Hf3S4Se2 (P3m1) / SOGGA11 / calculated band gap: 0.9 eV
YHfPt4Zn2 (P-6m2) / DFT (r2SCAN) / energy of formation: -1.0 eV per atom
Ag8SF6 (R-3) / DFT (LDA) (remark: doubtful: it includes the strain energy of another functional's geometry) / energy of formation: -0.8 eV per atom
MgSnN2 (magnesium tin nitride) (I-42d) / hybrid DFT (HSE06) / volume: 14 Å³ per atom
W2Nb (Cmcm), +1.2% isotropic strain within the (100) plane / DFT (LDA) / density of states within about 0.2 eV of the Fermi level: 0.419 states/eV per atom / energy relative to the unstrained cell: 7.430 meV/atom / mean in-plane stress, positive in tension: 6.235 GPa
NbRe3 (P42/mmc) / hybrid DFT (HSE06) / density of states within about 0.2 eV of the Fermi level: 0.769 states/eV per atom
TiVC (P21/m) / GAM / density of states within about 0.2 eV of the Fermi level: 0.775 states/eV per atom
MgAgAs-type TiPtGe, +0.75% [110] uniaxial strain / B1WC / calculated band gap: 1.8 eV
MgZn3Se2Te2 (P3m1), pressure: 2 GPa / PBEsol+U+D3(BJ)+SOC / lowest optical phonon at the zone centre (negative if imaginary): 18.75 cm⁻¹
YAlN2 (P3m1), -0.5% biaxial strain in the (10-10) plane / DFT-PBEsol / calculated smallest direct gap: 2.381 eV
SrPdCl4 (I4/mcm) / DFT (r2SCAN) / volume: 26 Å³ per atom
CaScCo2Pb2 (P-3m1) / hybrid DFT (HSE06) / lowest optical phonon at the zone centre (negative if imaginary): 80.50 cm⁻¹